We ran PET-MAD-S 1.6 (machine-learned potential) on Hg$_{2}$Zn$_{3}$Te$_{5}$ [R3m, #160] and found that its lowest Γ-point phonon frequency excluding acoustic modes (imaginary reported as negative) is 19.44 cm^-1.
We ran PET-OMat-S (machine-learned potential) on K$_{2}$ZnCdAs$_{2}$ [P-4m2, #115] and found that its lowest Γ-point phonon frequency excluding acoustic modes (imaginary reported as negative) is 39.27 cm^-1.